Computed values

According to HSE06, a complex of germanium incorporated on the lanthanum sublattice and an oxygen monovacancy (Ge_La–V_O) in hexagonal La2O3 in P-3m1 (charge 0, spin 1/2, on the O site with 4 La at a mean 2.39 Å, about Cs symmetry, nucleus: Ge with 2 O at 1.91 Å, part of the defect and with the most spin) (remark: this charge is never the stable one; the isotropic part lacks core polarization) has an isotropic ⁷³Ge hyperfine constant of 0.57 MHz and a ⁷³Ge axial hyperfine parameter b (defined by A∥ = a + 2b) of -24.5 MHz. According to RPBE//rev-vdW-DF2, the dissociation of adsorbed HCOOH into CHOH* and O* on Ru(0001) bearing 1.3 1,5-cyclooctadiene per nm² (1.59 nm² cell, cod: 1,5-cyclooctadiene) has a forward activation barrier from the adsorbed reactant of 0.85 eV. According to rev-vdW-DF2, adsorbed CH3 on the Si-terminated tetragonal-phase MoSi2(112) slab with a preadsorbed (CH3)3CN coverage of 2.4 nm⁻² (surface cell area 1.65 nm²) has a smallest bond length between C of the adsorbate and Si of the surface of 1.94 Å and an intramolecular C–H bond length of the adsorbed species of 1.10 Å. At the r²SCAN+rVV10 level, the etch step (*O)3Si(OCH3) + HCl(g) → (*O)2SiCl(OCH3) + *OH (HCl breaking the Si-O back bond) on α-cristobalite SiO2(101) with a surface OCH3 density of 4.9 nm⁻² (1.63 nm² surface cell) shows a shift in the cell's outward dipole moment in the adsorbed-product state, referenced to the surface before the step of 0.01 e Å. According to HISS, an O vacancy near the interface of monoclinic HfO2(001) on amorphous SiO2 (6.0 Å into the amorphous SiO2 from interface 1, total charge 0, reaction: Si-Si + HCl → Si-Cl + H-Si) (remark: one path at one site in one model; not checked against measurements) has a reverse barrier of 2.15 eV. At the optB88-vdW//rev-vdW-DF2 level, the reaction NiCp(NO)* → Ni(Cp)* + NO* on Si-terminated NiSi2(111) precovered with 15.6 Ni per nm² (surface cell area 1.15 nm²) (remark: the same calculation in rev-vdW-DF2 missed its lab check on clean surfaces' barriers) shows a forward activation barrier from the adsorbed reactant of 0.88 eV and a saddle-point energy with respect to the gaseous reactant of -1.57 eV. At the transition-state theory with Eckart tunneling on PBE0-D3(BJ)//ωB97X-D3(BJ) level, the ligand redistribution SnH2Cl2(g) + BH3(g) → SnH3Cl(g) + BH2Cl(g) (remark: not checked against measurements; overstated, as the saddle lies below the reactants) shows a log₁₀ of the rate coefficient in cm³ molecule⁻¹ s⁻¹ at 100 °C in the high-pressure limit of -11.7, a log₁₀ of the rate coefficient in cm³ molecule⁻¹ s⁻¹ at 200 °C in the high-pressure limit of -12.0, a log₁₀ of the rate coefficient in cm³ molecule⁻¹ s⁻¹ at 300 °C in the high-pressure limit of -12.2 and a log₁₀ of the rate coefficient in cm³ molecule⁻¹ s⁻¹ at 400 °C in the high-pressure limit of -12.3. At the HISS level, an As dangling bond (backed by two Ga and one As) with added OH near the interface of Al2O3 on As-terminated GaAs(001) (depth 1.2 Å in GaAs from interface 2, between its lower As-terminated (001) face and Al2O3) (remark: one site in one model; the site was built around H, so may be tight; a lower structure may be missing; the passivant also bonds to other atoms; a nearby site is lower; a lower state of another sort isn't counted; not checked against measurements) shows an OH-radical binding energy (bound if >0), q = -1 before and after binding of 2.11 eV. At the r²SCAN+rVV10 on rev-vdW-DF2 geometries level, an ordered monolayer of the alcohol C18H38O (R-OH → RO* + H*, R = octadecyl, H* on a surface anion) on bare tetragonal SrTiO3(001), TiO2-ended (4.95 molecules per square nanometre, with 3 in the computational cell) (remark: this kind of calculation missed its lab check; such changes were mostly too negative; protons moved, so the layer isn't quite the equation's product) shows a vacuum level shift ΔE_vac on coating, excluding band bending of -0.82 eV. At the optB88-vdW//rev-vdW-DF2 level, oxygen-assisted abstraction NH3* + O* → NH2* + OH* on Ir(111) precovered with 9.7 O per nm² (surface cell area 1.03 nm²) (remark: the same calculation in rev-vdW-DF2 missed its lab check on clean surfaces' barriers; the layer rearranges into a higher form than its reference, and a lower one may exist; the search may have missed a lower arrangement of the layer) shows a ΔE‡ from the separately adsorbed reactants of 0.70 eV, a reverse barrier referenced to the products adsorbed separately of 0.07 eV and a TS energy shift, covered minus clean surface, gas-referenced of 0.99 eV. At the r2SCAN level, polar orthorhombic (Pca21) ZrO2 with Mg on 6.25% of the cation sites and compensating vacancies on 3.12% of the O sites (clamped to the polar phase's (001) plane at +2% biaxial strain, in its own lowest orientation, one quasi-random Zr30Mg2O62 cell) (remark: not checked against measurements) shows an energy difference from the polar Pca2_1 film, E − E_film(Pca2_1) of -15.3 meV per formula unit. At the r2SCAN level, a silicon vacancy (V_Si) in the vicinity of the Si(001)-HfO2 interface (4.6 Å into the Si from interface 2, the lower (001) face of Si against HfO2, at a site bonded to 4 Si) (remark: one site in one model; one charge is only metastable; a nearby site is lower; a lower state of another sort isn't counted; the defect moves or rebonds away from this site; not converged with the cell's size; the same calculation in HSE06 missed its lab check) shows a thermodynamic charge-state transition energy (-1/-2) from the top of the silicon valence band of 0.77 eV. At the r2SCAN level, H_O in a-InGeO (In:Ge = 5:1) (avg. over sites) (remark: a learned potential made the glass; not checked against measurements; the RPA puts such levels lower in energy; some of its traps are shallow in r2SCAN, and may ionise in a larger cell) shows a transition level (+1/−1) below E_c of -1.06 eV and an E_c − E(+1/-1), both charge states taken after any downhill hop of -1.27 eV. According to rev-vdW-DF2, inward migration of atomic silicon at the (110) surface of rhodium (1.6 Si atoms/nm², from the most stable surface site to the most stable site 2.15–4.3 Å below the surface) (remark: not checked against measurements; a whole plane shifted sideways, so it may depend on the slab's size; the saddle leads to a state with a displaced host atom) has an overall activation energy (no ZPE) of 4.11 eV, a zero-point energy correction to the barrier of 0.01 eV and a pre-exp. factor (300 °C) of 1.8e+12 s⁻¹. At the ωB97M-V/SMD//B3LYP-D4 level, the first transition state in the aqueous cleavage of the Ge-Ge bond of Ge(OH)2F-GeH3 (a cluster model of germanium) by HF2⁻ (3 further explicit waters, etchant at 1 mol/L, associative path; at this point: Ge-F forms) (remark: the vibrations don't confirm a saddle) shows a Ge-Ge Wiberg bond order (bond to the leaving group) of 0.91, an IAO charge on the central Ge atom of 1.39 e, a leaving Ge atom charge (IAO) of 0.30 e and a Ge-F WBO (bond being formed) of 0.10. According to r²SCAN+rVV10, a bilayer of BiTeBr (Te-Bi-Br from the bottom) on BiTeBr (Br-Bi-Te from the bottom) sliding from AcB CaB to AcB AbC stacking (anion positions in capital letters, lowest atomic plane first) (remark: not checked against measurements) has an area-normalised energy barrier to interlayer sliding of 1.411 meV/Å², a max. interlayer shear stress of 292 MPa, a monolayer 2D elastic constant C11 of 32.3 N/m and a monolayer 2D elastic constant C12 of 8.6 N/m.